DFT results

At the r2SCAN level, a (001)-oriented surface of MnCo5Al6 (space group Cmmm, orthorhombic) (terminated by 3 Al, with 3 Co beneath) shows a work function of 3.49 eV. At the r2SCAN level, a (10-12)-oriented surface of BaCuP (space group P6_3/mmc, hexagonal) (CuP-terminated, with 2 Ba beneath) shows a work function of 2.57 eV. According to r2SCAN, the (10-11) surface of Ca3Ni7B2 (space group R-3m) (ending in half a plane of Ca over Ni, Ca and B) has a work function of 2.91 eV. At the r2SCAN level, a (010)-oriented surface of Ru5Si3 (space group Pbam, orthorhombic) (Ru-terminated, with Si beneath) shows a work function of 4.63 eV.